{"compound": "8H-ZnS", "system": "(0001) biaxial strain, ε_∥ = +2%, ε_⊥ = 0", "method": "Stillinger-Weber (force field)", "strain energy [meV per atom]": 7.613, "average in-plane stress (σ_xx + σ_yy)/2 (tensile > 0) [GPa]": 2.985}
{"compound": "MoZrN2", "space_group": "No. 123", "method": "vdW-DF", "ΔE_f [eV per atom]": -1.13}